monoclinic CsC2O2(100) (C2/m), outermost layer Cs, subsurface 2 O
functional: r2SCAN
perpendicular relaxation of the outermost cesium atoms away from the slab's central plane: -0.14 Å